According to rev-vdW-DF2//r2SCAN+rVV10, the reaction Si3H8(g) → SiH(SiH3)2* + H* (dissociative adsorption) at two neighbouring rebonded atoms at a step's foot (bare Si and bare Si) on adsorbate-free Si(001)-2×1 with SB steps in the rebonded configuration (A = 4.73 nm² per surface cell) (remark: r2SCAN+rVV10 missed its lab check on barriers; a structure isn't fully relaxed; its electronic state is in doubt; other bonds change too; the steps were kept buckled, though a level form with spins is lower in some methods) has a reverse barrier of 1.90 eV.
At the rev-vdW-DF2//r2SCAN+rVV10 level, the reaction CH3* + H* → CH4(g) (recombinative desorption) at the two atoms of the upper terrace's last dimer (Si-CH3 and Ge-H) on otherwise clean Si(001)-(2×1) with rebonded SB step edges (A = 4.73 nm² per surface cell) (remark: r2SCAN+rVV10 missed its lab check on barriers; a structure isn't fully relaxed; its electronic state is in doubt; the steps were kept buckled, though a level form with spins is lower in some methods) shows a reverse barrier (from the adsorbed products) of 1.18 eV.
At the HSE06-D3(BJ)//r2SCAN+rVV10 level, the reaction O-Hf(NEt2)3* → O-HfH(NEt2)2* + EtN=CHMe (β-hydride elimination; following O-H* + Hf(NEt2)4 → O-Hf(NEt2)3* + HNEt2; the grafted Hf is bonded to one O and one OH of the surface) on α-cristobalite SiO2(101) with 4.9 single silanols per nm² (1.63 nm² cell) (remark: not checked against measurements; other bonds change too) shows a reverse barrier (from the adsorbed products) of 0.22 eV.